Q: What does r2SCAN shifted to the HSE06 gap give for SrHfS<sub>3</sub> (strontium hafnium sulfide) in C2/m, No. 12?
A: The static index of refraction (electronic only) is 2.46, the ε<sub>∞</sub> is 6.07, the RI at 589 nm is 2.68, the birefringence in the long-wavelength limit is 0.205, the double refraction for 589 nm light is 0.352 and the energy at which direct absorption first reaches 1 per micrometre is 2.46 eV.